Simulation summary

BEEF-vdW run on TiNbCo8Al2 (P3m1), neutral antisite Co on the Al sublattice (next to 3 Al, 12 Co and 1 Ti), 36-atom supercell (remark: doubtful) finished: near-Fermi-level density of states (DOS, window half-width ≈ 0.4 eV) = 1.271 states/eV per atom, spin polarisation near the Fermi level = -35.44 %, net magnetic moment of the simulation cell (spin only) = 23.9 μB, max. atomic spin moment m_s = 1.491 μB
r2SCAN+SOC run on PtAu (P4/mmm) (remark: doubtful: it includes the strain energy of another functional's geometry) finished: enthalpy of mixing ΔH_mix with respect to pure Fm-3m platinum and Fm-3m gold = 70.81 meV per atom
r2SCAN+rVV10 run on TaMo2RuGe8 (Pm), neutral missing Ge atom (site 4 of 8), 24-atom simulation cell, with respect to the elemental phases finished: E_f = 2.9 eV
GGA-PBEsol run on CdZn3Te4 (P1), Ga substituting for Cd, 1 in 4 (remark: doubtful) finished: substitutional energy = 0.9 eV
r2SCAN meta-GGA run on BaAuP (P63/mmc), Sn substituting for P, 5.56% Sn finished: a-axis lattice constant = 4.441 angstrom, unit-cell edge length c = 9.175 angstrom, avg. dopant–NN distance (3 neighbors) = 2.711 angstrom, ΔV/V (per-atom volumes) = 1.294 %
TASK run on In2Ga3P3S3 (Pmm2) finished: effective mass of electrons = 0.30 m₀
r2SCAN meta-GGA run on Pt3Au (Pmmm) finished: a-axis lattice constant = 2.815 angstrom, b-axis lattice constant = 4.000 angstrom, unit-cell edge length c = 5.617 angstrom, mass density = 20.54 g cm⁻³, ⟨d_NN⟩ = 2.767 angstrom, minimum distance between any two atoms = 2.730 angstrom
HSE12 run on Ta4Cr3C7 (R3), F on the C site (site 3 of 3), 14.3% F-doped finished: near-Fermi-level density of states (DOS, window half-width ≈ 0.4 eV) = 0.177 states/eV per atom, spin polarisation near the Fermi level = 16.87 %, net magnetic moment of the simulation cell (spin only) = 7.207 μB, max. atomic spin moment m_s = 2.601 μB
r2SCAN meta-GGA run on Ca2ZrPd9 (P4/mmm), neutral Zr interstitial, 24-atom simulation cell, with respect to the elemental phases (remark: doubtful: the cell, or its vacuum, may be too small for this result) finished: E_f = 1.7 eV
r2SCAN meta-GGA run on FeZn6 (Fm-3m), Co substituting for Fe, 1 in 4 finished: near-Fermi-level density of states (DOS, window half-width ≈ 0.4 eV) = 0.252 states/eV per atom, spin polarisation near the Fermi level = 19.02 %, net magnetic moment of the simulation cell (spin only) = 6.231 μB, max. atomic spin moment m_s = 2.268 μB
HSE06 hybrid DFT run on Fe2P2O7 (C2/m), (010) surface, 8.0-Å-thick slab finished: max. atomic spin moment m_s = 3.501 μB
WC run on TlHBr2, film with its surfaces parallel to the (100) planes, approximately 7 Å thick, indexed in the ordered unit cell, with I on the outermost Br sites finished: ionisation energy = 5.8 eV
r2SCAN meta-GGA run on LiInPb2O6 (R3), Sn on the In site, sublattice concentration 1/4 finished: substitutional energy = -0.6 eV
GGA-PBEsol run on RuO2 (P42/mnm), (100) surface, 8.9-Å-thick slab finished: calculated E_gap = 0.0 eV; vs expt.: bulk RuO2 (rutile, P42/mnm): band gap 0 eV (metallic, no gap)
r2SCAN meta-GGA run on Y3ScAl4O12 (Pm) finished: polycrystalline shear wave velocity = 4.951 km s⁻¹, θ_D from elastic constants = 760.7 K
HSE06 hybrid DFT run on CaMgAl (P-62m), Cd on the Al site (next to 6 Ca and 3 Mg), sublattice concentration 1/9 (remark: doubtful) finished: substitutional energy = 0.0 eV
r2SCAN+rVV10 run on BaNiGa2 (Cmcm), Cu on the Ni site, sublattice concentration 1/8 (remark: doubtful: it includes the strain energy of another functional's geometry) finished: substitutional energy = 0.3 eV
HSE06 hybrid DFT run on Pt2PdAl (Fmmm), Ga on the Al site, sublattice concentration 1/8 finished: near-Fermi-level density of states (DOS, window half-width ≈ 0.4 eV) = 0.408 states/eV per atom
r2SCAN+D3(BJ) run on 3R-NbSe2, Ta on the Nb site, 25% Ta-doped (remark: doubtful: the cells may differ in a second way, such as a distortion that only some of them made, so their differences needn't come from the stated change) finished: near-Fermi-level density of states (DOS, window half-width ≈ 0.4 eV) = 0.638 states/eV per atom
r2SCAN meta-GGA run on H3GaNF3 (Aem2) finished: enthalpy of formation = -1.7 eV/atom
rVV10 run on TaSn2SSe5 (P3m1), neutral S-on-Se antisite (site 2 of 5), 36-atom cell finished: near-Fermi-level density of states (DOS, window half-width ≈ 0.4 eV) = 0.282 states/eV per atom
r2SCAN+rVV10 run on Au7Cu2 (P-62m), Li substituting for Au (12-fold site), 1 in 21 (remark: doubtful) finished: near-Fermi-level density of states (DOS, window half-width ≈ 0.4 eV) = 0.286 states/eV per atom
HSE12s run on NaBeP (P-6m2), (11-20) surface, 20.1-Å-thick slab finished: calculated E_gap = 1.1 eV
HSE06 hybrid DFT run on RbKPtTe2 (Imm2), (100) surface, 4.0 Å film finished: electron affinity = 3.7 eV